DFT results

Within HISS, Hg$_{2}$MnPN$_{4}$ (Fmm2) is found to have a magnetic moment of 0.00 μB per atom.

Within DFT-r2SCAN, CrMoN$_{2}$ (P4/mmm) (under 6 GPa pressure) (remark: doubtful) is found to have a magnetic moment of 0.34 μB per atom.

Within DFT-PBEsol, TaVGe (P$\bar{6}$2m) is found to have a magnetic moment of 0.33 μB per atom.

Within DFT-r2SCAN, NbNi$_{7}$ (Fm$\bar{3}$m) (at the lattice parameters of NbRh$_{7}$) is found to have a magnetic moment of 0.28 μB per atom.

americium diiodide (AmI$_{2}$) (P2$_{1}$/c) was studied in DFT-r2SCAN, where its magnetic moment equals 2.33 μB per atom.

Within WC, FeNbGe2 (Pmmn) (spins parallel) is found to have a magnetic moment of 0.67 μB per atom.

Within DFT-PBEsol, weberite Na$_{2}$NiCrF$_{7}$ ((001) in-plane biaxial strain of -0.5%) is found to have a magnetic moment of 0.45 μB per atom.

Fe$_{4}$CoRh (F$\bar{4}$3m) was studied in DFT (LDA), where its magnetic moment equals 1.68 μB per atom.